DFT results

low-density a-InGaZnO₄ model with ρ = 4.75 g·cm⁻³, O atom (bonded to 2 Ga; to 1 In and 2 Ga without the defect; 3.57 Å from the defect) at an O vacancy holding one H (charge -1; as H on metal; the missing O was bonded to 2 In and 1 Ga; nearest metals Ga at 1.9 Å, In at 2.0 Å, In at 2.2 Å, Zn at 3.3 Å and Zn at 3.4 Å)
functional: r²SCAN
remark: not checked against measurements; a learned potential made the glass; the structure isn't a minimum in HSE06; metals trap two of the electrons, and in HSE06 such forms are almost never as stable as charge +1; without the cell's charged background, about 0.2 eV higher per unit of positive charge; with the core hole its sign may differ
initial-state O 1s binding energy relative to the average for oxygen in the defect-free film: -0.72 eV
O 1s BE shift (initial state only, same atom, defective minus pristine): -0.94 eV